First-principles data

crystal & system & method & remark & result \\
\hline
Ir_Ti in TiSi2(131) (C54 phase, Si/Ti termination, site depth 0.6 Å) & axes a < b < c & BEEF-vdW on rescaled rev-vdW-DF2 geometries & the same calculation in rev-vdW-DF2 missed its lab check on pure metals & substitution energy of Ir for Ti relative to bulk Ir and bulk Ti -0.28 eV; impurity segregation energy, E(this site) − E(same site type 4.6 Å deep) -0.72 eV \\
W substituting for one Si atom at a depth of 0.7 Å in Si/Ti-terminated TiSi(210) & axes b < c < a & r2SCAN+rVV10 on rescaled rev-vdW-DF2 geometries & the same calculation in rev-vdW-DF2 missed its lab check on pure metals & substitution energy of W for Si relative to bulk W and bulk Si 3.33 eV; impurity segregation energy, E(this site) − E(same site type 5.0 Å deep) -0.09 eV \\
substitutional Zr at a site 0.7 Å below the Ru(10-10) surface & - & RPBE on rescaled rev-vdW-DF2 geometries & the same calculation in rev-vdW-DF2 missed its lab check on pure metals & substitution energy of Zr for Ru relative to bulk Zr and bulk Ru -1.29 eV; impurity segregation energy, E(this site) − E(same site type 4.6 Å deep) -0.90 eV \\
Pd_Co defect 0.2 Å beneath the Al/Co-terminated (110) surface of CoAl & - & r2SCAN+rVV10 on rescaled rev-vdW-DF2 geometries & the same calculation in rev-vdW-DF2 missed its lab check on pure metals; the slab may have a lower magnetic state & E_f(Pd_Co) vs. solid Pd and FM bulk Co -1.36 eV; impurity segregation energy, E(this site) − E(same site type 4.1 Å deep) -1.16 eV \\
Hf in place of one Zr atom 1.1 Å below the Si-terminated ZrSi2(021) surface & axes c < a < b & rev-vdW-DF2 & this method missed its lab check on pure metals & substitution energy of Hf for Zr relative to bulk Hf and bulk Zr 0.27 eV; impurity segregation energy, E(this site) − E(same site type 4.6 Å deep) -0.01 eV \\
substitutional Sb at a top-layer Sc site of the Sc-terminated ScSi(010) surface & axes c < a < b, Sb relaxes off the site & rev-vdW-DF2 & this method missed its lab check on pure metals; metastable, as the impurity lies lower away from the site & substitutional impurity formation energy (μ_Sb set by gaseous SbH3 minus 3/2 H2, μ_Sc by bulk solid Sc) 0.50 eV; impurity segregation energy, E(this site) − E(same site type 4.8 Å deep) -1.28 eV \\
Ni-substituted hexagonal MoSi2(10-11) (one Mo site, 1.2 Å below the Si-terminated surface) & - & RPBE on rescaled rev-vdW-DF2 geometries & the same calculation in rev-vdW-DF2 missed its lab check on pure metals & substitutional formation energy referenced to ferromagnetic solid Ni and to solid Mo 0.85 eV; impurity segregation energy, E(this site) − E(same site type 4.6 Å deep) -0.73 eV \\
single Ti-for-Co substitution in the surface plane of CoSi2(110) with mixed Co/Si termination & - & BEEF-vdW on rescaled rev-vdW-DF2 geometries & the same calculation in rev-vdW-DF2 missed its lab check on pure metals & E_f(Ti_Co) vs. solid Ti and FM bulk Co 0.23 eV \\
substitutional Rh at a top-layer Al site of the Al-terminated Al3Ta(110) surface & - & rev-vdW-DF2 & this method missed its lab check on pure metals & substitution energy of Rh for Al relative to bulk Rh and bulk Al 0.04 eV; impurity segregation energy, E(this site) − E(same site type 5.3 Å deep) 0.23 eV \\
single substitutional H impurity in the surface plane of Cu(110) & H sits at the side of the vacancy, whose formation is included & BEEF-vdW on rescaled rev-vdW-DF2 geometries & the same calculation in rev-vdW-DF2 missed its lab check on pure metals; metastable, as the impurity lies lower away from the site & substitutional formation energy of H on the Cu site relative to ½ H2(g) and bulk Cu 0.33 eV; impurity segregation energy, E(this site) − E(same site type 3.7 Å deep) -1.08 eV \\
substitutional Li on the Ti site in amorphous TiB2 & mean over sites & PBEsol on r2SCAN geometries & not checked against measurements; a learned potential made the glass & E_sub with μ_Li and μ_Ti set to the bulk elements 2.04 eV \\
Si in place of one N atom 4.3 Å below the TiN(100) surface & - & BEEF-vdW on rescaled rev-vdW-DF2 geometries & the same calculation in rev-vdW-DF2 missed its lab check on pure metals; run without spin, though it may be magnetic & substitutional energy of Si in place of N (Si from bulk Si, N to NH3 gas − 3/2 H2) 5.62 eV \\